Simulation summary

With HSE06, we obtain for Ti2ZrBa3O9 (Amm2) a theoretical smallest direct gap of 3.689 eV.